Simulation summary

Within r2SCAN meta-GGA, a substitutional vanadium impurity at the Sn site (site 2 of 2) in tin carbide [P63mc] (6.25% V doping, +0.8% biaxial strain in the (0001) plane) is found to have a theoretical max. energy gap near EF of 0.545 eV and a theoretical HOMO-LUMO gap of 0.000 eV. The (001) surface of B1 yttrium arsenide (11.7 Å thick) was studied in DFT (PBE), where its density of states within about 0.2 eV of the Fermi energy equals 0.090 states/eV per atom. A sheet of BiSbTe3 [P2/m] (1 layer) was studied in r2SCAN+D4, where its ionization potential (IP) equals 5.24 eV. A neutral P-on-Ga antisite in zinc-blende GaP [F-43m] (32-atom cell) was studied in DFT (PBEsol), where its average nearest-neighbor outward relaxation at the defect site equals 0.045 Å and its maximum host-atom displacement equals 0.045 Å. Within SevenNet-0 (machine-learned potential), a substitutional Pd impurity at the Cu site (Pd_Cu) in Be8Cu2MgCd [P-4m2] (substitution level 1/8) is found to have a substitution energy of -1.23 eV. Within SCAN, a sheet of Bi2Sb2Se3Te3 (remark: doubtful) is found to have an ionization potential (IP) of 5.79 eV. The (100) surface of Cd2SeTe [Pmn21] (8.9 Å film) was studied in DFT-LDA, where its EA equals 4.39 eV. Within DFT (PBEsol), neutral antisite As on the Ga sublattice (As_Ga) (site 3 of 5) in Ga5AlAs6 [P1] (24-atom supercell) is found to have an average nearest-neighbor outward relaxation at the defect site of 0.084 Å and a maximum host-atom displacement of 0.123 Å.